I at an interstitial site (I_i) in Ni3Si (space group Pm-3m) (I pushes one Si aside and takes its lattice position, I2 atmosphere at 1 bar, barring compound formation) was studied in PBEsol on rescaled r2SCAN geometries (remark: not checked against measurements; the lowest interstitial has a host atom off its site, which may take a high barrier to reach; the whole cell distorts with the interstitial, so it may depend much on the cell's size; the small cell strains the interstitial, raising its energy), where its log10 of the iodine solubility (atoms per host atom) at 100 °C equals -103.0, its log10 of the iodine solubility (atoms per host atom) at 400 °C equals -58.7 and its log10 of the iodine solubility (atoms per host atom) at 800 °C equals -38.1.